{"formula": "H-passivated Si(100)-2×1 surface made up of H–Si–Si–H dimers", "case": "band of the symmetric C-H stretch of CH3 bonded to C (one mode per cell) at the reacting site after the step Si-H* + Si(nPr)(OMe)3 → Si-Si(nPr)(OMe)2* + MeOH, cell covering 1.2 square nanometres", "xc": "rev-vdW-DF2", "remark": "the product may have lower forms", "mean internuclear distance r of the bonds taking part in the stretch [Å]": 1.103}